Computed values

- R3m NiS(11-20) on P21 Te2O5(001): r²SCAN+rVV10 with HSE06 band edges (remark: this method failed a lab check: a barrier's change between two metals on one substrate) φBn 0.29 eV, φBp 3.05 eV
- In0.1875Ga0.8125As0.5P0.5/AlxGa1−xAs (x = 0.0625) heterojunction on GaAs(001): HSE06 + spin-orbit coupling conduction band discontinuity ΔEc (positive if higher in the second layer) -0.061 eV, valence band discontinuity ΔEv (positive if higher in the first layer) -0.159 eV, calculated Eg(first layer) 1.594 eV, calculated Eg(second layer) 1.373 eV
- ZrN (100)/cubic La2O3 (110) interface: r²SCAN+rVV10 shortest film–substrate distance 2.15 Å, interfacial dipole energy 1.45 eV
- Pd(001) on InTaO4(010) (wolframite structure): r²SCAN+rVV10 (remark: this method failed a lab check: a work of adhesion's change between two substrates) reversible work per unit area to separate the interface into two free surfaces 1.43 J m⁻², adhesion work (no more than twice the surface energy of the metal) 1.43 J m⁻², wetting angle 109 degrees